DFT results

compound & case & theory & remark & result \\
\hline
dimerized Ge(100)-(2×1) with one terminal Ge-F bond per dimer atom & etch step (*Ge)2GeF2 + H2O(g) → (*Ge)GeF2(OH) + *GeH (H2O breaking the Ge-Ge back bond; once the site has reacted with 1 F2), 1.28 nm² cell & rev-vdW-DF2//r2SCAN+rVV10 & r2SCAN+rVV10 missed its lab check on barriers & forward barrier from the adsorbed state 1.45 eV; transition-state energy relative to the separated reactants 0.78 eV; ΔE‡_rev 0.58 eV \\
(101) surface of α-cristobalite SiO$_2$ with 4.9 Q³ silanols per nm² & reaction Zn-O-H* + AlMe3 → Zn-O-AlMe2* + CH4 (next cycle's ligand exchange; following O-H* + ZnMe2 → O-ZnMe* + CH4 and then O-ZnMe* + H2O → O-Zn(OH)* + CH4; the grafted Zn is bonded to one O and one OH of the surface), 1.63 nm² cell & RPBE//r2SCAN+rVV10 & r2SCAN+rVV10 missed its lab check on barriers & forward barrier from the adsorbed state 1.15 eV; transition-state energy relative to the separated reactants 0.07 eV; transition-state energy relative to the adsorbed products 1.43 eV \\
Si(100)(2×1)-Cl, one Cl atop each dimer atom & etch step (*Ge)SiCl3 + *Si-Cl → *Ge-*Si + SiCl4(g), where the two that stay were already bonded before the step (SiCl4 leaving, with a neighbour's Cl; once the site has reacted with 2 Cl2; Ge in place of two of the site's Si neighbours), 1.18 nm² cell & RPBE//r2SCAN+rVV10 & r2SCAN+rVV10 missed its lab check on barriers; includes the strain of a crowded layer & forward barrier measured from an intermediate 0.03 eV; E$_{TS}$ − E$_{products}$(ads) 1.80 eV; overall activation barrier including product desorption (maximum energy increase from any state to a subsequent one) 0.03 eV \\